{"compound": "wurtzite ZnO", "space_group": "P63mc", "system": "Ta on Zn's site, charge +3, no free-carrier scattering, 1e20 defects/cm³, averaged over directions", "method": "PBEsol (partly with r2SCAN force constants) + T-matrix and Boltzmann transport", "remark": "the same calculation in r2SCAN missed its lab check on dopants that give free carriers; the defect's scattering is probably a little low", "decrease in the lattice contribution to the thermal conductivity at 300 K [%]": 58, "increase in inverse thermal conductivity at 300 K [m K/kW]": 30}
{"compound": "single Co adatom on Ta(110) with 0.25 ML Sn substituted into the top layer", "method": "transition-state theory on PBEsol with r2SCAN+rVV10's prefactor", "remark": "not checked against measurements; functionals disagree on its spin; the added element's arrangement is assumed; the prefactor is assumed, and may be tenfold off", "single-path rate of place exchange between adatom and surface atom at 25 °C [s⁻¹]": 190, "single-path rate of place exchange between adatom and surface atom at 100 °C [s⁻¹]": 22000, "single-path rate of place exchange between adatom and surface atom at 250 °C [s⁻¹]": 4.7e+06, "single-path rate of place exchange between adatom and surface atom at 400 °C [s⁻¹]": 9.2e+07}
{"compound": "non-crystalline InGaZnO4", "system": "O atom (bonded to 2 Ga and 1 Zn; 3.69 Å from the defect) at an O vacancy holding one H (charge +1; as H on metal; the missing O was bonded to 3 In and 1 Zn; nearest metals In at 2.1 Å, In at 2.3 Å, In at 2.4 Å, Zn at 2.4 Å and Zn at 3.0 Å)", "method": "r²SCAN", "remark": "not checked against measurements; a learned potential made the glass; without the cell's charged background, about 0.2 eV higher per unit of positive charge; with the core hole its sign may differ", "O 1s binding energy shift without final-state effects, relative to the O average in the defect-free film [eV]": -0.59, "O 1s binding energy shift in the initial-state approximation, relative to the same atom without the defect [eV]": 0.00}
{"compound": "reaction Al(N(CH3)2)(Me-amd)* → Al(N(CH3)2)* + Me-amd* on Al-terminated RuAl(100)", "system": "Me-amd: N,N'-dimethylacetamidinate", "method": "harmonic transition-state theory on rev-vdW-DF2", "remark": "this method missed its lab check on barriers", "log10 of the forward rate coefficient in s⁻¹ at 200 °C": 9.4, "log10 of the forward rate coefficient in s⁻¹ at 300 °C": 10.2, "log10 of the forward rate coefficient in s⁻¹ at 400 °C": 10.7, "log10 of the backward rate constant in site⁻¹ s⁻¹ at 300 °C and unit coverages": 7.2}
{"compound": "Mo(110)/wz-AlN(0001)/Mo(110) heterostructure under short-circuit conditions", "system": "8 cation planes thick, bcc Mo strained to fit the film, abrupt single-domain model, polarized from bottom to top, with one N moved from the film's outermost layer into the electrode at the bottom interface, one per 42 Å², neutral cell, planes counted from the interface that the polarization points away from", "method": "r2SCAN+rVV10", "remark": "not checked against measurements", "DOS(EF) of cation plane 1 [per eV per cation]": 0.021, "DOS(EF) of cation plane 2 [per eV per cation]": 0.0011, "DOS(EF) of cation plane 3 [per eV per cation]": 0.00011, "DOS(EF) of cation plane 4 [per eV per cation]": 1.7e-05, "DOS(EF) of cation plane 5 [per eV per cation]": 6.8e-05, "DOS(EF) of cation plane 6 [per eV per cation]": 0.00058}
{"compound": "RhSi", "space_group": "Pnma", "method": "PBEsol + Boltzmann transport", "remark": "the same calculation in r2SCAN missed its lab check", "electrical resistivity due to phonon scattering at 373 K, current along a [μΩ cm]": 335, "phonon-limited electrical resistivity along b at 373 K [μΩ cm]": 37.7, "ρph along the c axis at 373 K [μΩ cm]": 85.9, "average electrical resistivity over crystal directions at 373 K, phonon scattering only [μΩ cm]": 72.9}
{"compound": "single nickel atom substituted into the copper lattice 1.2 Å beneath the (110) face", "method": "BEEF-vdW on rescaled rev-vdW-DF2 geometries", "remark": "the same calculation in rev-vdW-DF2 missed its lab check on pure metals", "Ni-for-Cu replacement energy (reference states: ferromagnetic solid for Ni, elemental solid for Cu) [eV]": 0.04, "segregation energy E_seg with respect to the same type of site at a depth of 3.7 Å (negative if this site is favoured) [eV]": 0.08}
{"compound": "2H-WS2", "space_group": "P63/mmc", "system": "Cl on S's site next to N on S's site, 2H polytype, at the measured lattice, charge 0, C3v symmetry, local vibrational mode: the highest of 3, 2-fold degenerate", "method": "PBEsol", "wave number within the harmonic approximation [cm⁻¹]": 625}
{"compound": "amorphous phase of In-Ga-Zn-O with 2:2:1 cation stoichiometry", "system": "O atom (bonded to 1 In and 2 Zn; 3.98 Å from the defect) at interstitial H (charge -1; as H on metal; nearest metals Zn at 1.6 Å, In at 2.0 Å, In at 3.3 Å, Ga at 3.4 Å and In at 3.6 Å)", "method": "r²SCAN", "remark": "such values missed their lab check; a learned potential made the glass; usually not the lowest form at this charge; includes a lasting rearrangement of the glass", "electric quadrupole coupling constant C_Q of the O-17 nucleus [MHz]": 4.82, "asymmetry parameter η of the electric field gradient tensor": 0.26}
{"compound": "gaseous ReS⁺", "system": "quintet, cation of: rhenium monosulfide", "method": "ωB97X-D3(BJ)", "R_Re–S [Å]": 2.067}
{"compound": "an isolated pair of neutral B and As atoms", "system": "lowest electronic state found, the interaction energy over the bare nuclei's repulsion", "method": "scalar-relativistic r2SCAN", "remark": "not checked against measurements", "interatomic screening function at 0.8 Å separation": 0.0248, "interatomic screening function at 0.9 Å separation": 0.0176, "interatomic screening function at 1 Å separation": 0.0123, "interatomic screening function at 1.1 Å separation": 0.00804, "interatomic screening function at 1.2 Å separation": 0.00476, "interatomic screening function at 1.3 Å separation": 0.00231}
{"compound": "MgF2(110)", "system": "reaction Mg(NMe2)* + F* + HNMe2(g) → Mg(NMe2)2* + HF(g) at a top Mg atom (originally bonded to 5 F), 1.58 nm² cell", "method": "RPBE//r2SCAN+rVV10", "remark": "not checked against measurements; a state may be metastable", "energy change on ligand uptake [eV]": 2.98}
{"compound": "cubic zinc-blende AlN with 12.5% of the cations substituted by Ca and 12.5% by Si", "system": "unstressed, disorder represented by a single Al36Ca6Si6N48 quasirandom cell", "method": "r2SCAN+rVV10", "remark": "not checked against measurements", "cell length a [Å]": 4.440}
{"compound": "one Mg adatom on free-standing graphene with a H-saturated four-atom hole (one C and its three neighbours removed), one H per each of 6 edge atoms", "system": "at the saddle point for penetration through the sheet", "method": "r2SCAN+rVV10", "out-of-plane distance from the center plane of the sheet [Å]": 0.01, "net Bader charge of Mg [e]": 1.66, "Hirshfeld atomic spin moment, Mg [μB]": 0.00, "total spin moment M_tot [μB]": 0, "shortest Mg–C interatomic distance [Å]": 2.12, "E_def(sheet) [eV]": 1.49}
{"compound": "a Se vacancy with added N near the interface of amorphous HfO2 on monolayer WSe2", "system": "1.6 Å into the monolayer WSe2 from interface 1", "method": "HSE06+D3(BJ)", "remark": "one site in one model; not checked against measurements", "passivation reaction energy (negative if exothermic) exchanging atoms with N2 molecules (Fermi level at mid-gap of monolayer WSe2) [eV]": -2.25, "passivation reaction energy (negative if exothermic) from NH3, releasing 3/2 H2 (Fermi level at mid-gap of monolayer WSe2) [eV]": -1.13}
{"compound": "α-cristobalite SiO2(101) with 4.9 single silanols per nm²", "system": "O atom (in C3H9O3Si; bonded to C and O; accepting an H bond from O) of the adsorbed product of the step O-SiMe3* + O3 → O-SiMe2(CH2-OOOH)* (earlier: SiMe3(NMe2) binds at O-H and loses NMe2 as HNMe2), coverage 0.61 per nm²", "method": "r2SCAN+rVV10", "remark": "the product may have lower forms", "d_O-C [Å]": 1.42, "internuclear distance of the oxygen-oxygen bond [Å]": 1.45, "hydrogen-bond distance to the H of the donor O–H group [Å]": 2.03, "vertical offset Δz from the highest non-H atom of the pre-adsorption surface [Å]": 2.1}
{"compound": "Mo((CH3)3CN)2(N(CH3)2)2 adsorbed on Mo/N-terminated β-Mo2N(001)", "method": "detailed balance with unit sticking on optB88-vdW//rev-vdW-DF2", "remark": "the same calculation in rev-vdW-DF2 missed its lab check on binding energies", "log10(kd/s⁻¹) for desorption at 200 °C": -34.4, "log10(kd/s⁻¹) for desorption at 300 °C": -24.1, "log10(kd/s⁻¹) for desorption at 400 °C": -16.9}
{"compound": "wurtzite-type AlN with magnesium substituted on 16.7% and tantalum on 8.33% of the cation sites", "system": "(0001) film, -2% epitaxial strain, one Al36Mg8Ta4N48 SQS supercell, single-domain state", "method": "PBEsol", "remark": "the same calculation in r2SCAN+rVV10 missed its lab check", "piezoelectric modulus d33,f of a laterally clamped film along the surface normal [pm/V]": 4.47}
{"compound": "TiO2 in the anatase structure", "system": "(100) film at -2% biaxial strain, space group Imma, the ideal anatase cell's axes, single domain at 0 K and fixed strain", "method": "LDA", "remark": "the same calculation in r2SCAN+rVV10 missed its lab check", "out-of-plane dielectric constant between fields of ±1 MV/cm": 71.1, "electric-field-induced polarisation normal to the film plane at 1 MV/cm [μC/cm2]": 6.20, "energy density ∫E dP on charging to 1 MV/cm along the surface normal [J/cm³]": 3.07}
{"compound": "LuOs2Si2", "space_group": "I4/mmm", "method": "HSE06", "remark": "not checked against measurements", "ρ₀λ product along a (constant mean free path approximation) [×10⁻¹⁶ Ω m²]": 15.1, "ρ₀λ product along c (constant mean free path approximation) [×10⁻¹⁶ Ω m²]": 9.90, "product of bulk resistivity and electron mean free path, averaged over current directions, with constant mean free path [×10⁻¹⁶ Ω m²]": 12.9}
{"compound": "a shorted capacitor of wurtzite Al0.67Sc0.33N (0001) between Rh(111) electrodes", "system": "8 cation planes thick, ordered alloy with zigzag chains of the rarer cation, fcc Rh strained to fit the film, abrupt single-domain model", "method": "PBEsol with a finer k-mesh on r2SCAN+rVV10 geometries", "remark": "the same calculation in HSE06 missed its lab check", "electron barrier Φe at the interface with negative bound polarization charge [eV]": 1.45, "Schottky barrier for electrons ΦBn (P toward the contact) [eV]": 1.53, "hole Schottky barrier height with polarization pointing away from the interface [eV]": 1.36, "hole Schottky barrier height with polarization pointing toward the interface [eV]": 1.28}
{"compound": "cyclic CH2CH2CH2CH2CH2 adsorbed on Si-terminated TaSi2(10-12)", "method": "detailed balance with unit sticking on optB88-vdW//rev-vdW-DF2", "remark": "the same calculation in rev-vdW-DF2 missed its lab check on binding energies", "log10(kd/s⁻¹) for desorption at 200 °C": 10.4, "log10(kd/s⁻¹) for desorption at 300 °C": 11.2, "log10(kd/s⁻¹) for desorption at 400 °C": 11.8}
{"compound": "free pair of neutral beryllium and iridium atoms", "system": "lowest-energy state found, separate α and β spatial orbitals", "method": "scalar-relativistic r2SCAN", "twice the total spin projection (2S_z) at 1 Å": 1, "twice the total spin projection (2S_z) at 1.1 Å": 1, "twice the total spin projection (2S_z) at 1.2 Å": 1, "twice the total spin projection (2S_z) at 1.3 Å": 1, "twice the total spin projection (2S_z) at 1.4 Å": 1, "twice the total spin projection (2S_z) at 1.5 Å": 1}
{"compound": "monoclinic HfO2", "space_group": "P21/c", "system": "point defect W_{Hf}, spin magnetic moments of 0 and 1 μB in charge states +2 and +1, respectively", "method": "HSE06", "offset ΔQ of the potential energy curve minima for charge states +2 and +1 [amu^½ Å]": 1.59, "max. atomic displacement, +2/+1 [Å]": 0.11}
{"compound": "Heusler Ni2ZrGa", "system": "r2SCAN lattice parameters and atomic positions", "method": "PBEsol + Boltzmann transport with a constant mean free path", "remark": "not checked against measurements; the lattice has imaginary phonons at 295 K in one or more functionals", "transverse ordinary magnetoresistance Δρ/ρ0 (three-axis mean, B × mean free path = 100 T·nm) [%]": 1.5, "transverse ordinary magnetoresistance Δρ/ρ0 (three-axis mean, B × mean free path = 1000 T·nm) [%]": 41, "orbital LMR at B × MFP = 100 T nm (mean of three axes) [%]": 1.1, "orbital LMR at B × MFP = 1000 T nm (mean of three axes) [%]": 18}
{"compound": "hydrolytic cleavage of the silicon–carbon bond in SiF3-CH2SiH3 (a molecular model for SiC or SiCO) by liquid water", "system": "in neat water with 3 additional explicit waters, associative route", "method": "r2SCAN-D4/SMD//B3LYP-D4", "remark": "this method missed its lab check", "Gibbs free energy barrier at 25 °C (largest rise from the reactants or any preceding minimum) [kJ mol⁻¹]": 131.9, "decadic logarithm of the Eyring–Polanyi rate per bond in s⁻¹ at 25 °C in neat water": -10.3}
{"compound": "RuCpEt(CO)2 adsorbed on TiN(111), with a full layer of O in the places of the next N", "system": "associative (non-dissociative) adsorption at 1.08 nm⁻²", "method": "r2SCAN+rVV10", "remark": "an idealized termination", "Bader net charge on the adsorbed molecule or its fragments [e]": 0.06, "ΔWF on adsorption [eV]": -0.18}
{"compound": "gas-phase ion-pair formation e⁻ + CF2=CFCH=CH2 → CH2CCFCF2⁺ + H⁻ + e⁻", "system": "parent molecule: 1,1,2-trifluoro-1,3-butadiene", "method": "r2SCAN-D4//ωB97X-D3(BJ)", "remark": "not checked against measurements", "thermodynamic threshold energy at 0 K [eV]": 11.06}
{"compound": "Sb single atom on defective free-standing 1H-MoSe2 monolayer with one missing Mo atom", "method": "r2SCAN+rVV10", "remark": "this method missed its lab check; the top is a crossing of two electronic states", "saddle-point energy for passing through, measured from the free-atom limit [eV]": -1.66, "formation energy of the pass-through transition state, referenced to bulk Sb [eV]": 1.14, "energy change from an adatom on the pristine sheet to the transition state for crossing the sheet [eV]": -1.37}
{"compound": "Mo", "space_group": "Im-3m", "system": "Be on Mo's site at the coherent twin boundary on (112)", "method": "r²SCAN", "remark": "not checked against measurements; the reference site may not be converged", "segregation energy at the site closest to the fault plane (negative = bound) [eV]": 0.123, "E_seg at the most stable site near the fault, negative for binding [eV]": -0.196}
{"compound": "reaction Si2* → 2 Si* on Si-terminated IrSi(011) (axes b < a < c)", "method": "r2SCAN+rVV10//rev-vdW-DF2", "remark": "the same calculation in rev-vdW-DF2 missed its lab check", "barrier height from the adsorbed reactant to the transition state [eV]": 0.26}
{"compound": "monoclinic (P21/c) HfO2 with Gd on 12.5% of the cation sites and compensating vacancies on 3.12% of the O sites", "system": "clamped to the polar phase's (001) plane at 0% biaxial strain, in its own lowest orientation, one quasi-random Hf28Gd4O62 cell", "method": "r²SCAN", "remark": "not checked against measurements", "average clamped static dielectric constant": 17.7, "ε⊥ at constant strain (long axis ∥ film normal, twofold axis in the film plane)": 15.5, "average high-frequency dielectric constant ε∞": 4.47, "smallest principal static relative permittivity, strain-clamped": 15.2, "intermediate principal static dielectric constant at constant strain": 18.7, "maximum principal static dielectric constant, strain-clamped": 19.1}